Calculated properties

[ωB97X-D3(BJ)] product adduct in the gas-phase ligand-exchange reaction of RhCl3 with SiH2Cl2 to give RhHCl2 and SiHCl3, singlet spin state: rhodium–silicon interatomic distance for the additional bond joining the reactants = 2.31 Å, MBO of the extra Rh–Si bond between the two reactants = 0.70, rhodium–hydrogen interatomic distance for the additional bond joining the reactants = 1.69 Å, MBO of the extra Rh–H bond between the two reactants = 0.37, Hirshfeld charge of the first reactant fragment = -0.20 e